Computed values

CoSi2 (Fm-3m), freestanding (110) thin film (t = 0.38 nm), 2 ML thick by r²SCAN (remark: not checked against measurements) → excess energy over the bulk crystal (0 K) 0.748 eV/atom, excess energy per nominal surface area (0 K) 1.80 J/m²
amorphous Si3N4 with 4.3 NH2 and 4.3 NH per nm², MoCl5 adsorbed on a full inhibitor layer of acetic acid (bound by AcOH + NH2* → C2H3O2* + NH3; 4.3 per nm²), less one molecule per cell,, 1.16 nm² cell, gas at 10 Pa by transition-state theory on HSE06-D3(BJ)//r2SCAN+rVV10 (remark: not checked against measurements; one patch of a glass that a learned potential made; the slab has a lower form; with estimated vibrations) → log10 of the equilibrium fractional coverage by the intact molecule, ignoring reactions (400 °C) -5.5
clean α-Al2O3(0001), C atom (bonded to 3 H and N; one of 2 alike) of intact adsorbed SiMe3(NMe2), at a coverage of 0.73/nm² by r2SCAN on r2SCAN+rVV10 geometries → Bader charge of C (ground state) 0.28 e, Bader charge of C (with the core hole, counting its charge) -0.81 e, adsorbate's gain of Bader electrons with the core hole (which overstates the charge transfer) 0.09
gas-phase dissociative ionization e⁻ + GaMeCl → GaCl⁺ + CH3 + 2 e⁻ by ωB97M-V//ωB97X-D3(BJ) (remark: not checked against measurements) → thermochemical threshold energy at 0 K 10.73 eV
gas-phase dissociative ionization e⁻ + Ir(CO)(PMe3) → Ir(CO)⁺ + PMe3 + 2 e⁻ by r2SCAN-D4//ωB97X-D3(BJ) (remark: not checked against measurements) → thermochemical threshold energy at 0 K 11.14 eV
dissociation step AlH(N(CH3)3)(ad) → AlH(ad) + N(CH3)3(ad) on the W(110) slab by rev-vdW-DF2 (remark: this method missed its lab check) → activation barrier from the adsorbed reactant 1.13 eV
Si adatom on Si-terminated W5Si3-type W5Si3(110), surface atoms displaced to the lowest-energy structure found in the as-cut cell by PBEsol (remark: the same calculation in r2SCAN missed its lab check on pure metals' adatoms) → migration barrier (along [001]) 0.63 eV, activation energy of diffusion, formation plus migration (along [001], stoichiometric crystal at 300 °C) 1.55 eV, migration barrier (across [001]) 0.91 eV, activation energy of diffusion, formation plus migration (across [001], stoichiometric crystal at 300 °C) 1.84 eV
splitting of surface-bound BH into boron and hydrogen adatoms on the (111) face of rhodium precovered with 13.9 fluorine atoms per square nanometer, lateral cell area: 1.01 nm² by rev-vdW-DF2 (remark: this method missed its lab check on clean surfaces' barriers; an adsorbed state may be short-lived; only an estimate, as no saddle converged) → activation barrier from the adsorbed reactant 1.98 eV
reaction cyclo[CH2CH2CH2CH2CHCH]* → cyclo[CH2CH2CH2CHCHCH]* + H* on Al-terminated γ-TiAl(110) by harmonic transition-state theory on rev-vdW-DF2 (remark: this method missed its lab check on barriers) → log10 of the forward rate constant in s⁻¹ (200 °C) 1.7, log10 of the forward rate constant in s⁻¹ (300 °C) 3.5, log10 of the forward rate constant in s⁻¹ (400 °C) 4.9, log10 of the backward rate constant in s⁻¹ (300 °C, per site at unit coverages) 2.3, log10 of the reaction probability per collision from the gas (300 °C) -7.8
unpassivated clean InN(11-20) surface, reaction Mg (adatom) + In (top layer) → Mg (top layer) + In (adatom) (an adatom's exchange into the top layer), lateral cell area of 1.40 nm² by rev-vdW-DF2//r2SCAN+rVV10 (remark: not checked against measurements) → reaction energy -1.19 eV
m-HfO2, Au-on-Hf substitution (AuHf), total magnetic moment 1 μB for q = -4 and 0 μB for q = -5 by DD-r2SCAN (remark: it has rearranged away from the named sites; one charge is never the lowest (negative U); an unsure charge correction; the host also self-traps holes; such barriers missed their lab check, and real ones can be far lower) → Marcus capture barrier (hole capture at charge -5) 2.10 eV
amorphous mixed oxide of indium, gallium and zinc in the atomic proportions 4:1:1, O atom (bonded to 3 In and 1 Ga; 3.18 Å from the defect) at interstitial H (charge -1; as H on metal; nearest metals In at 1.9 Å, In at 2.1 Å, In at 2.9 Å, In at 3.0 Å and Zn at 3.4 Å) by r²SCAN (remark: not checked against measurements; a learned potential made the glass; usually not the lowest form at this charge; without the cell's charged background, about 0.2 eV higher per unit of positive charge; with the core hole its sign may differ) → initial-state O 1s binding-energy shift (relative to its element's mean in the defect-free film) -0.11 eV, initial-state O 1s binding-energy shift (relative to the same atom without the defect) 0.04 eV
amorphous InGaO_x (In/Ga = 3/1), In atom (bonded to 6 O; 3.36 Å from the defect) at interstitial H (charge -1; as H on metal; nearest metals In at 1.9 Å, In at 2.0 Å, Ga at 2.8 Å, Ga at 3.2 Å and In at 3.4 Å) by LAK on r2SCAN geometries (remark: such values missed their lab check, which had only other elements; a learned potential made the glass; usually not the lowest form at this charge) → quadrupole coupling C_Q of ¹¹⁵In 157 MHz
the reaction ring-C6* → chain-C6* on Ni/Si-terminated NiSi(111), chain-C6: a chain of bare carbon atoms, ring-C6: a ring of bare carbon atoms by rev-vdW-DF2 (remark: not checked against measurements; the surface itself rearranges) → reaction energy (each species adsorbed separately) 0.82 eV
α-cristobalite SiO2(101) with 4.9 single silanols per nm², reaction O-Hf(NEtMe)3* + AcOH → O-Hf(NEtMe)2(OAc)* + HNEtMe (co-reactant's ligand exchange; following O-H* + Hf(NEtMe)4 → O-Hf(NEtMe)3* + HNEtMe; the grafted Hf is bonded to one O and one OH of the surface), 1.63 nm² cell by r2SCAN+rVV10 → zero-point correction to the adsorption energy before reaction 0.03 eV
interstitial H near the strained-Si0.5Ge0.5/Si(001) interface (pseudomorphic), interface 1, 1.4 Å deep in Si, 2 bonded Si neighbours when charged +1, 1 when charged -1 by TASK (remark: one site in one model; the same calculation in HSE06 missed its lab check) → effective correlation energy U (charge 0) -0.39 eV